DFT results

gas-phase dissociative ionization e⁻ + CoMe(CO)3 → Co(CO)3 + CH3⁺ + 2 e⁻ by PBE0-D3(BJ)//ωB97X-D3(BJ) (remark: not checked against measurements; the double hybrid and the other functionals disagree; a ground state's spin is unsure) -> thermochemical threshold energy at 0 K 11.55 eV
O at the asymmetric 77° grain boundary (9 -5 -4 -3)/(-3 8 -5 -7) in hcp Ru, lowest arrangement found, 4.35 solute atoms per nm² by r2SCAN + Landauer transport (remark: this method missed its lab check on pure metals' clean boundaries) -> specific resistance added to the clean boundary's 0.125 fΩ m², specific resistance 0.829 fΩ m², mean electron reflection probability (incident from the (9 -5 -4 -3) grain) 55.2 %, mean electron reflection probability (incident from the (-3 8 -5 -7) grain) 58.6 %, Landauer conductance per area 0.6862 ×10¹⁵ S/m²